r2SCAN predicts that tetragonal Ra3Pb2O3 (001) (space group P4/nmm) (remark: on the first side of (001), nearest to O and Ra) has a barrier to splitting adsorbed H2 in r2SCAN of 0.08 eV and a transition-state energy for splitting H2 in r2SCAN of -0.02 eV.

r2SCAN gives orthorhombic ZrPdAgAu (010) (space group Pmn21) (remark: on (010), nearest to Zr) a barrier to splitting adsorbed H2 in r2SCAN of 0.29 eV and a transition-state energy for splitting H2 in r2SCAN of -0.07 eV.

r2SCAN predicts that tetragonal RhPdCu2ZnAl3 (100) (space group P4/nmm) (remark: on (100), next to Rh) has a barrier to splitting adsorbed H2 in r2SCAN of 0.01 eV, an energy of H2's fragments side by side in r2SCAN of -0.40 eV and a transition-state energy for splitting H2 in r2SCAN of -0.15 eV.

r2SCAN gives monoclinic La6SnTe7 (102) (space group P21) (remark: on (102), next to La and Sn) a barrier to splitting adsorbed H2 in r2SCAN of 0.10 eV, a transition-state energy for splitting H2 in r2SCAN of -0.10 eV and an energy of H2's fragments side by side in r2SCAN of -0.60 eV.